Calculated properties

CaFeIrSi2 [I-4m2]
functional: r²SCAN
volume: 16.2 Å³/atom

rhombohedral Mn7Ge2Sb16 [R-3, no. 148]
functional: r²SCAN
largest atomic moment: 3.86 μB
magnetisation: 0.43 T
size of the spin polarisation at Fermi level: 100 %
lead of parallel spins over the best other order: 34.1 meV per magnetic atom

orthorhombic Ca4O3 [Pmmn, no. 59]
functional: r²SCAN
energy of formation: -2.71 eV/atom

rhombohedral Pb2SbBr [R-3m, no. 166]
functional: r²SCAN+rVV10
net moment: 0.00 μB/atom

Mn4N3 [Cmmm]
functional: r²SCAN
density: 6.14 g/cm³
energy above competing phases: 29 meV/atom
cohesive energy: 4.45 eV/atom
states at Fermi level: 0.32 per eV per atom

rhombohedral B6C2F12 [R-3, no. 148]
functional: rev-vdW-DF2
volume: 12.6 Å³/atom

Ca3AsN [Pm-3m]
functional: HSE
theoretical least direct gap: 1.48 eV

cubic TiMoFe4 [F-43m, no. 216]
functional: r²SCAN
shear modulus: 97 GPa
Young's modulus: 242 GPa

tetragonal TiNiPd6Te [I4/mmm, no. 139]
functional: r²SCAN
density: 10.33 g/cm³
energy above competing phases: 46 meV/atom
cohesive energy: 4.41 eV/atom
states at Fermi level: 0.41 per eV per atom

hexagonal Pd6GaSb2 [P-62m, no. 189]
functional: r²SCAN
energy of formation: -0.54 eV/atom

trigonal RbSbO3 [P-31c, no. 163]
functional: HSE
theoretical band gap: 4.48 eV

rhombohedral SrSn2As2 [R-3m, no. 166]
functional: GGA-PBEsol
density: 5.82 g/cm³
energy above competing phases: -46 meV/atom
states at Fermi level: 0.05 per eV per atom